Calculated properties

Calculations on thermal atomic layer deposition of MoSi₂ from MoO₂Br₂ followed by Si₂H₆ on the Si-terminated (112) surface of tetragonal MoSi₂ (doses: 10 Pa for 2 s then 100 Pa for 10 s, with 5 s purges) with a mean-field microkinetic model on RPBE//rev-vdW-DF2 (worse than guessing on published processes) (remark: this model missed its lab check; some by-products' volatility is assumed; saturation is unsure, as dense layers rebuild the surface; no growth of MoSi2, with solid SiO2 favoured; that may be false, as this functional puts deposition too far uphill) yield a net Mo deposition per ALD cycle at 100 °C of 0.011 atoms/nm², a net Si deposition per ALD cycle at 100 °C of -0.0068 atoms/nm², a net Mo deposition per ALD cycle at 200 °C of 0.00 atoms/nm² and a net Si deposition per ALD cycle at 200 °C of 0.00 atoms/nm².